Q: What does PBEsol on HSE06 geometries give for the complex formed by an oxygen vacancy and silver incorporated on the zinc sublattice (V_O–Ag_Zn) in zinc oxide (charge +2, spin 1/2, about Cs symmetry, nucleus: Zn with 4 O at 1.95 to 2.00 Å, 3.07 Å from the atom with the most spin, mean of 2 alike) (remark: the isotropic part lacks core polarization)?
A: The a_iso(⁶⁷Zn) is -4.87 MHz and the ⁶⁷Zn anisotropic hyperfine constant b (A∥ = a + 2b) is 1.29 MHz.